formula & symmetry & case & functional & remark & result \\
\hline
AgSnAsTe3 & P21/m & holes & HSE06 with spin–orbit coupling & - & Seebeck coefficient (1e+18 cm⁻³ doping, 900 K) -77 uV/K; Seebeck coefficient (1e+19 cm⁻³ doping, 900 K) 139 uV/K \\
TaNiTe5 & Cmcm & electrons & r²SCAN with spin–orbit coupling & The undoped crystal's own electrons and holes change the coefficient by 10 μV/K or more up to 10²⁰ per cm³ at 300 K, up to 10²⁰ at 600 K and up to 10²¹ at 900 K, and the second set's often at heavier doping and lower temperature too. Those values hang on the overlap, and on giving electrons and holes the same relaxation time. r2SCAN can close a real gap. HSE06 gives these bands no gap & Seebeck coefficient (1e+18 cm⁻³ doping, 900 K) -5 uV/K; Seebeck coefficient (1e+19 cm⁻³ doping, 900 K) -5 uV/K; Seebeck coefficient (1e+20 cm⁻³ doping, 900 K) -5 uV/K \\